Simulation summary

WC run on trigonal ordered Hg₀.₇₅Zn₀.₂₅S₀.₅Te₀.₅ [P3m1] finished: optical reflectivity at a wavelength of 589 nm = 32.16 %, refractive index at a wavelength of 589 nm = 3.434, Im(ñ) at 589 nm = 0.767, refractive index at a wavelength of 193 nm = 1.689, Im(ñ) at 193 nm = 1.999
optPBE-vdW run on tetragonal GaTi₂Sc₂Ge [P4mm], superlattice with a 1 + 1 repeat finished: optical reflectivity at a wavelength of 589 nm = 52.00 %, refractive index at a wavelength of 589 nm = 2.970, Im(ñ) at 589 nm = 2.998, refractive index at a wavelength of 193 nm = 1.427, Im(ñ) at 193 nm = 2.585
BEEF-vdW run on tetragonal NbTaZrN [P4mm], superlattice with a 1 + 1 repeat finished: optical reflectivity at a wavelength of 589 nm = 57.80 %, refractive index at a wavelength of 589 nm = 2.647, Im(ñ) at 589 nm = 3.433, refractive index at a wavelength of 193 nm = 1.586, Im(ñ) at 193 nm = 2.307
PBEsol run on tetragonal Al₂Ni₄Ru₂C [P4/mmm] finished: optical reflectivity at a wavelength of 589 nm = 56.96 %, refractive index at a wavelength of 589 nm = 2.657, Im(ñ) at 589 nm = 3.364, refractive index at a wavelength of 193 nm = 2.148, Im(ñ) at 193 nm = 1.930
SG4 run on tetragonal ordered ZrNbAl₀.₅Ga₀.₅ [P4mm], superlattice with a 1 + 1 repeat finished: optical reflectivity at a wavelength of 589 nm = 49.22 %, refractive index at a wavelength of 589 nm = 3.236, Im(ñ) at 589 nm = 2.747, refractive index at a wavelength of 193 nm = 1.615, Im(ñ) at 193 nm = 2.040
HSE06+BSE run on KTaO3 [Pm-3m] finished: optical reflectivity at a wavelength of 589 nm = 17.40 %, refractive index at a wavelength of 589 nm = 2.432; vs experiment: refractive index 2.229 (single crystal, at 633 nm)
PBEsol run on cubic Cr₂V [Fd3̄m] finished: optical reflectivity at a wavelength of 589 nm = 67.34 %, Im(ñ) at 193 nm = 2.454
BEEF-vdW run on tetragonal PtPdZrSi₂ [I4̄m2] finished: optical reflectivity at a wavelength of 589 nm = 51.41 %, refractive index at a wavelength of 589 nm = 2.974, Im(ñ) at 589 nm = 2.948, refractive index at a wavelength of 193 nm = 1.830, Im(ñ) at 193 nm = 2.138
rev-vdW-DF2 run on monoclinic SnZrS₄ [C2/m] finished: optical reflectivity at a wavelength of 589 nm = 33.15 %, refractive index at a wavelength of 589 nm = 3.078, Im(ñ) at 589 nm = 1.337, refractive index at a wavelength of 193 nm = 1.887, Im(ñ) at 193 nm = 2.474
v2-sregTM run on hexagonal Ag₂Ba [P6/mmm] finished: optical reflectivity at a wavelength of 589 nm = 61.88 %, refractive index at a wavelength of 589 nm = 1.563, Im(ñ) at 589 nm = 3.136, refractive index at a wavelength of 193 nm = 0.985, Im(ñ) at 193 nm = 1.343
PBEsol run on orthorhombic CdSr₂Si [Amm2] finished: optical reflectivity at a wavelength of 589 nm = 42.08 %, refractive index at a wavelength of 589 nm = 2.538, Im(ñ) at 589 nm = 2.238, refractive index at a wavelength of 193 nm = 0.914, Im(ñ) at 193 nm = 1.527
PBEsol run on RbAuC2 [P4/mmm] (remark: doubtful: two programs disagree under PBEsol) finished: optical reflectivity at a wavelength of 589 nm = 23.07 %, refractive index at a wavelength of 589 nm = 2.823, Im(ñ) at 589 nm = 0.252
PBEsol run on Hf2TaWSi2 [Pmn21], 2 + 2 superlattice finished: optical reflectivity at a wavelength of 589 nm = 51.04 %, refractive index at a wavelength of 589 nm = 3.516, refractive index at a wavelength of 193 nm = 2.045, Im(ñ) at 193 nm = 2.036
mBEEF run on orthorhombic ordered Cd₀.₅Hg₀.₅O [Pmma], superlattice with a 1 + 1 repeat finished: optical reflectivity at a wavelength of 589 nm = 25.84 %, refractive index at a wavelength of 589 nm = 2.865, Im(ñ) at 589 nm = 0.718, refractive index at a wavelength of 193 nm = 1.771, Im(ñ) at 193 nm = 0.947
r²SCAN run on orthorhombic Bi₂InAuCuAg [Pmm2], superlattice with a 1 + 1 repeat finished: optical reflectivity at a wavelength of 589 nm = 71.00 %, refractive index at a wavelength of 589 nm = 1.985, Im(ñ) at 589 nm = 4.298, refractive index at a wavelength of 193 nm = 0.854, Im(ñ) at 193 nm = 1.842
SCAN run on tetragonal ordered SrSi₀.₅Ge₀.₅O₃ [P4/mmm], superlattice with a 1 + 1 repeat finished: optical reflectivity at a wavelength of 589 nm = 11.64 %, refractive index at a wavelength of 589 nm = 2.036, Im(ñ) at 589 nm = 0.000, refractive index at a wavelength of 193 nm = 2.120, Im(ñ) at 193 nm = 0.107
mBEEF run on tetragonal BiY₂O₂ [I4/mmm] finished: optical reflectivity at a wavelength of 589 nm = 1.689 %, refractive index at a wavelength of 193 nm = 1.434, Im(ñ) at 193 nm = 1.307
r²SCAN+rVV10 run on orthorhombic Ga₂Al₂N₂PAs [Amm2], superlattice with a 1 + 1 repeat finished: optical reflectivity at a wavelength of 589 nm = 23.75 %, refractive index at a wavelength of 589 nm = 2.877, Im(ñ) at 589 nm = 0.245, Im(ñ) at 193 nm = 2.423
r²SCAN run on NbMoRu2Co2 [P-3m1], 2 + 2 superlattice finished: optical reflectivity at a wavelength of 589 nm = 65.58 %, refractive index at a wavelength of 589 nm = 5.176, Im(ñ) at 589 nm = 4.691, refractive index at a wavelength of 193 nm = 1.017, Im(ñ) at 193 nm = 2.858